{"compound": "hydroxylated wurtzite ZnO(0001), with 5.6 bridging OH per nm²", "system": "surface Zn atom (bonded to 3 O, and to O of the adsorbate; 1.3 Å below the adsorbate-free surface's top heavy atom) beside the adsorbed product of the step O-ZnEt* + H2O2 → O-Zn(OEt)* + H2O (earlier: ZnEt2 binds at O-H and loses Et as C2H6), coverage 0.92 per nm²", "method": "r2SCAN ΔSCF on r2SCAN+rVV10 geometries", "remark": "its lab check passed, but had no case like this; the slab has an unscreened polarization field; the product may have lower forms", "Zn 2p3/2 XPS shift due to final-state effects, measured from the substrate's own peak [eV]": 0.12}